Calculations on NH₃ adsorbed on the Ru(101̄5) surface precovered with 5.9 × 10^14 C₂H₅/cm² (1.35 nm² cell) with rev-vdW-DF2 (remark: the layer has a lower arrangement that the search missed; the search may have missed a lower arrangement of the layer) yield a Bader charge on the adsorbate (net) of 0.12 e, a ΔΦ (after minus before adsorption) of -0.27 eV and a harmonic ν_max of the adsorbate of 3446 cm^-1.
Calculations on N₂ on an amorphous SiO₂ surface with an Si-CH₃ density of 4.1 nm⁻² (coverage 0.69 per nm², intact) with r2SCAN+rVV10 (remark: one small patch, and a learned potential made the glass) yield a Bader charge on the adsorbate (net, positive for electron loss) of 0.00 e and a vacuum-level change caused by the adsorbate of 0.01 eV.
With r2SCAN+rVV10, we obtain for BH₃ on the bare rhodium (111) surface (coverage 1.01 per nm², intact) a Bader charge on the adsorbate (net, positive for electron loss) of -0.06 e and a change in surface work function due to the adsorbate of -0.18 eV.
With rev-vdW-DF2, we obtain for the CH₂CHCC/Mo(111) adsorption system a Bader charge on the adsorbate (net) of -1.86 e, a change in work function due to adsorption of one adsorbate per 1.2 nm² of -0.12 eV and a harmonic ν_max of the adsorbate of 3039 cm^-1.
With r2SCAN+rVV10, we obtain for WF6 adsorbed on Ir(111), with a quarter layer of O in fcc hollows (2×2) (coverage 0.98 per nm², intact) (remark: partly dissociated, with a bond stretched by over 18%; a bond of the surface opens) a Bader charge on the adsorbate (net, positive for electron loss) of -0.31 e and a change in surface work function due to the adsorbate of 1.30 eV.